formula	symmetry	case	functional	remark	result
Ta	Im-3m	interstitial Ta at the ⟨100⟩ edge dislocation, Burgers vector ⟨100⟩, line along ⟨011⟩, glide plane (011), one defect per 9.3 Å of line	PBEsol	the same calculation in r2SCAN missed its lab check; may not be converged with the cell's size	binding energy to the dislocation (positive = attractive) 5.30 eV
SiC	F-43m	Be_Si at the C core of the 90° Shockley partial dislocation, Burgers vector 1/6⟨112⟩, line along ⟨110⟩, glide plane (111), core structure: glide set, with the double-period reconstruction, one defect per 12.3 Å of line	r2SCAN	this method missed its lab check in Si	binding energy to the dislocation (positive = attractive) for a mid-gap Fermi level, charge state 0 at the core and -1 in the bulk 1.07 eV; Eb to the dislocation (q = 0, Eb > 0 attractive) 1.76 eV; Eb to the dislocation (q = -1, Eb > 0 attractive) 1.12 eV; Eb to the dislocation (q = -2, Eb > 0 attractive) 0.37 eV
InP	F-43m	Te_P at the In core of the 30° Shockley partial dislocation, Burgers vector 1/6⟨112⟩, line along ⟨110⟩, glide plane (111), core structure: glide set, with its core atoms paired along the line, one defect per 16.7 Å of line	HSE06 on r2SCAN geometries	the same calculation in r2SCAN missed its lab check in Si; includes the potential of a charged line, which depends on the cell	binding energy to the dislocation (positive = attractive) at a Fermi level 0.83 eV above the VBM 0.38 eV; binding energy to the dislocation (positive = attractive) at a Fermi level 1.33 eV above the VBM 0.38 eV
Nb	Im-3m	Nb-site Cu impurity at the edge dislocation (b = 1/2⟨111⟩), slip vector 1/2⟨111⟩ on (110), line sense along ⟨112⟩, one defect per 8.0 Å of dislocation length	PBEsol	the same calculation in r2SCAN missed its lab check in other metals	binding energy to the dislocation (positive = attractive) 0.58 eV